Simulation summary

Task: estimate the r2SCAN meta-GGA result for AgSbO3 (silver antimonate) (Im-3, no. 204).
Answer: total magnetic moment per atom 0.00 μB per atom